r2SCAN+rVV10 gives the (0001) surface of Tl2Pb(SeO4)2 [R-3m] (ending in Tl over 3 O) a surface energy of 0.24 J/m2.
r2SCAN+U predicts that the (100) facet of γ-CoV2O6 (outermost layer 2 O, subsurface O, 2 V and 2 O) has a surface energy of 0.68 J/m2.
r2SCAN gives the (010) facet of Ca5Ga6O14 [#36] (outermost layer 2 O (out of CaO2), subsurface O, half a layer of Ga, Ca (out of CaO2) and 2 O) a surface energy of 1.20 J/m2.
r2SCAN+rVV10 predicts that the (100) facet of Cd3SeS2 [#43] (outermost layer Cd3SeS2, subsurface Cd3SeS2) has a surface energy of 0.54 J/m2.
r2SCAN gives the (100) facet of NaNdO2 [#141] (outermost layer NaNdO2, subsurface NaNdO2) a surface energy of 0.76 J/m2.
r2SCAN predicts that the (101) facet of YCo4B4 [#137] (outermost layer half a layer of Y2B2, subsurface Co, Co2B3, Co, Co, Co2B3, Co, Y2B2 and Co) has a surface energy of 2.74 J/m2.
r2SCAN predicts that the (100) facet of BaMgF4 [#36] (outermost layer BaMgF4, subsurface BaMgF4) has a surface energy of 0.59 J/m2.
r2SCAN predicts that the (100) facet of arsenopyrite-type RuAsS (outermost layer S, subsurface Ru) has a surface energy of 1.28 J/m2.